Calculated properties

Cl/Pd(110) with 7.0 Cl atoms nm⁻² adsorbed on the originally clean surface, 0.86 nm² surface cell by r²SCAN+rVV10 (remark: from a provisional projection; its electronic state is in doubt; r2SCAN+rVV10's magnetism here may be an artefact) → baseline mean ICOHP per surviving Pd–Pd back bond, prior to modification, surface Pd that goes on to bond 2 added Cl -0.99 eV, ⟨ICOHP⟩ of intact Pd–Pd backbonds, after modification, surface Pd with 2 added Cl -0.82 eV